First-principles data

- monoclinic hafnium oxide, pair made of a carbon substitutional on oxygen and a calcium substitutional on hafnium, charge 0, spin 1, on the O site with 3 Hf at a mean 2.08 Å, about C1 symmetry, nucleus: Ca with 6 O at 2.16 to 2.36 Å and 1 C at 2.42 Å, part of the defect, 2.42 Å from the atom with the most spin: DFT-HSE06 ⁴³Ca quadrupolar coupling constant CQ -2.82 MHz, electric field gradient asymmetry parameter 0.62, N↑ − N↓ in the atom's Voronoi cell 0.040 electrons, l = 1 component of the spin population in the atom's PAW sphere 0.003 electrons, Nd↑ − Nd↓ in the atom's PAW sphere 0.023 electrons
- α-alumina (#167), pair made of a calcium substitutional on aluminum and a silicon substitutional on aluminum, charge +2, spin 1, about C1 symmetry, nucleus: Ca with 6 O at 2.07 to 2.35 Å, part of the defect, 4.13 Å from the atom with the most spin: DD-PBE0 on HSE06 geometries ⁴³Ca quadrupolar coupling constant CQ 4.12 MHz, N↑ − N↓ in the atom's Voronoi cell 0.027 electrons